[r²SCAN+rVV10] Ba₂MnAu₃Sb₄ in P4̄m2, no. 115: DOS at the Fermi level = 0.14 per eV per atom
[r²SCAN] Sr₂AgGa₄Sn₃ in P4̄m2, no. 115: DOS at the Fermi level = 0.36 per eV per atom
[r²SCAN+rVV10] Ag3ThI2Br6 in C2/m: DOS at the Fermi level = 0.59 per eV per atom
[r²SCAN] MgAg₇ in Fm3̄m, no. 225: DOS at the Fermi level = 0.30 per eV per atom
[r²SCAN] NiCoS₄ in P2₁/c, no. 14: DOS at the Fermi level = 0.16 per eV per atom
[r²SCAN] ScNiPtIn in F4̄3m, no. 216: DOS at the Fermi level = 0.46 per eV per atom
[r²SCAN] Ca₂Ag₁₂Ga₅ in R3̄m, no. 166: DOS at the Fermi level = 0.25 per eV per atom
[r²SCAN] Mn₄InGeC₂ in P6̄m2, no. 187: DOS at the Fermi level = 0.29 per eV per atom
[r²SCAN] Ba₄AgGe₃ in Pmm2, no. 25: DOS at the Fermi level = 0.36 per eV per atom
[r²SCAN] Fe₂Ni₉Ir in P4/mmm, no. 123: DOS at the Fermi level = 0.87 per eV per atom
[r²SCAN] CaLa₃Sn₂ in Ibam, no. 72: DOS at the Fermi level = 0.38 per eV per atom
[r²SCAN+rVV10] Fr3Ag2Br7 in I4/mmm: DOS at the Fermi level = 0.19 per eV per atom
[r²SCAN] NbNi₉Si₂ in P4/mmm, no. 123: DOS at the Fermi level = 0.33 per eV per atom
[r²SCAN+rVV10] PdRh₂Te₆ in C2/m, no. 12: DOS at the Fermi level = 0.37 per eV per atom
[r²SCAN] Sc₃Zr₂TiN₆ in C2/m, no. 12: DOS at the Fermi level = 0.28 per eV per atom
[r²SCAN] La₂PdGe₃ in Fmmm, no. 69: DOS at the Fermi level = 0.58 per eV per atom
[r²SCAN] BaSr₃Pd₂O₄F₄ in P4mm, no. 99: DOS at the Fermi level = 0.22 per eV per atom
[r²SCAN] CrHfN₂ in R3̄m, no. 166: DOS at the Fermi level = 0.22 per eV per atom
[r²SCAN] Nb₇B₄C₄ in Immm, no. 71: DOS at the Fermi level = 0.19 per eV per atom
[r²SCAN] La₂NiPt₃Si₄ in P4̄m2, no. 115: DOS at the Fermi level = 0.54 per eV per atom
[r²SCAN] Ti₂PtZn in I4/mmm, no. 139: DOS at the Fermi level = 0.71 per eV per atom
[r²SCAN] La₂Pt₃AlGe₄ in P4̄m2, no. 115: DOS at the Fermi level = 0.34 per eV per atom
[r²SCAN] ScW₂Al₄ in I4/mmm, no. 139: DOS at the Fermi level = 0.41 per eV per atom
[r²SCAN] NbFeCoZn in F4̄3m, no. 216: DOS at the Fermi level = 0.45 per eV per atom
[r²SCAN] Ta₅VRu₆ in Immm, no. 71: DOS at the Fermi level = 0.60 per eV per atom
[r²SCAN] MgZrPtZn in F-43m: DOS at the Fermi level = 0.46 per eV per atom
[r²SCAN] Sc₂GeSi in P2₁/m, no. 11: DOS at the Fermi level = 0.46 per eV per atom
[r²SCAN] DyPtP in P-6m2: DOS at the Fermi level = 0.36 per eV per atom
[r²SCAN] CoNi5Zn6 in Cmmm: DOS at the Fermi level = 0.30 per eV per atom
[r²SCAN] TiFe4Pd in F-43m: DOS at the Fermi level = 0.87 per eV per atom
[r²SCAN] Mo3CrRh6 in P21/m: DOS at the Fermi level = 0.68 per eV per atom
[r²SCAN] VNi₄Pt₄ in P1, no. 1: DOS at the Fermi level = 0.98 per eV per atom